Simulation summary

DFT (PBEsol) gives Sc2MgCdIn2O8 (space group Pm, #6) an In-site bond length averaged over the 5 nearest neighbours of 2.081 angstrom.